Simulation summary

r2SCAN meta-GGA gives CaAu2Al3 [C2/m, no. 12] an imaginary part of the interband dielectric function at 3 eV of 13 and an imaginary part of the interband dielectric function at 5 eV of 4.8.

r2SCAN+rVV10 predicts that Rb2Bi2S3F2 [C2/m] has an occupation n_3p per S atom of 4.8, a centre of gravity of the occupied S 3p states with respect to the top of the valence band of -1.81 eV, an occupation n_2p per F atom of 5.7 and a centre of gravity of the occupied F 2p states with respect to the top of the valence band of -4.15 eV.

r2SCAN meta-GGA gives the Mössbauer signal from 119Sn nuclei in YScZn2Sn2 [P6_3/mmc, no. 194] an isomer shift at Sn nuclei (CaSnO3 or SnO2 standard) of 1.71 mm/s, a quadrupole splitting (QS) at the Sn site of 0.22 mm/s, an electric field gradient Vzz at Sn of -2.66 ×10²¹ V/m² and an electric field gradient asymmetry η at the tin nucleus of 0.00.

r2SCAN+U predicts that Mn5W(PO4)6 [P1, no. 1] has a formation enthalpy of -2.33 eV/atom.

r2SCAN+rVV10 gives C12H8BrClN2O4 [P-1, no. 2] a calculated band gap of 2.43 eV.

r2SCAN meta-GGA gives Sr8Mg2Ga [C2/m] a magnetic moment on the magnesium atom of 0.18 μ_B and a magnetic moment on the gallium atom of 0.27 μ_B.

r2SCAN meta-GGA predicts that Li2Mg2NiPtIn2 [P-4m2, no. 115] has a volume per atom of 16.2 Å^3/atom.

r2SCAN meta-GGA gives Rh2CuB [Cmcm] a volume-normalised absorption cross-section of a small spherical particle in water over 400–700 nm of 14 μm²/μm³ and a volume-normalised absorption cross-section of a small spherical particle in water over 700–1350 nm of 5.8 μm²/μm³.

r2SCAN meta-GGA predicts that La2Mg3Ni2In [Cm, no. 8] has a bulk modulus of 58 GPa.

r2SCAN meta-GGA gives CaCu3Al2 [Cmcm] an energy width ΔE of the hyperbolic window of 0.00 eV and a mean interband ε″ (800–2500 nm) of 38.

r2SCAN meta-GGA predicts that MoPd2Ag [P4/mmm] has a wavelength of the dip in reflectivity of 410 nm and a reflectance at the dip minimum of 55 %.

r2SCAN meta-GGA predicts that Y2NiRuAl [Imm2, no. 44] has a modulus of rigidity of 32.2 GPa, a Young's modulus of 87.5 GPa, a Poisson's ratio of 0.36, a crystallographic density Dx of 6.24 g/cm3, a B of 103 GPa and a Ranganathan–Ostoja-Starzewski anisotropy index of 1.0.

r2SCAN meta-GGA gives Sc6Rh5Ir [Cmmm] a CIELAB lightness of 74, a CIELAB red-green coordinate a* of 7, a colour coordinate b* of 21 and a chroma (C*ab) of 23.

r2SCAN meta-GGA gives La3TiAl8 [R3m, no. 160] a plasma energy of 2.58 eV, an rms band velocity at the Fermi level of 3.36 ×10⁵ m/s, a resistivity–mean free path product (ρλ) of 27.1 ×10⁻¹⁶ Ω m², a minimum plasma energy ħω_p of 2.41 eV, a max. plasma freq. of 2.66 eV and a product of bulk resistivity and mean free path (ρ0λ) along the optimal axis of 24.9 ×10⁻¹⁶ Ω m².

r2SCAN+rVV10 gives the Mössbauer signal from 237Np nuclei in FeNpBr6 [P-31m, no. 162] a Np isomer shift relative to NpAl2 of 0.00 mm/s.

r2SCAN+rVV10 predicts that Ac4RhPtBr2 [P2/m, no. 10] has a formation enthalpy of -1.39 eV/atom.